DFT results

Q: What does r²SCAN+rVV10 give for a LaGaO3 (001)/Si (110) junction?
A: The work of separation is 1.92 J/m^2, the minimum interfacial distance is 1.75 Å and the interfacial dipole shift is -2.11 eV.

Q: What does r²SCAN with HSE06 band edges give for a CaSi contact to Si (001), with Sb segregation (remark: this method failed its lab check)?
A: The electron barrier height is 0.31 eV and the hole barrier height is 0.81 eV.

Task: estimate the r²SCAN+rVV10 result for C2/c YNbO4(010) on P63/mmc BN(0001).
Answer: work of separation 0.30 J/m^2, minimum interfacial distance 2.92 Å and interfacial dipole shift 0.09 eV

Q: What does r²SCAN+rVV10 with HSE06 band edges give for monolayer HfS2 on TiTe2 (remark: this method failed a lab check: a barrier's change between two contacts, against spectra)?
A: The electron barrier height is 0.291 eV and the hole barrier height is 1.762 eV.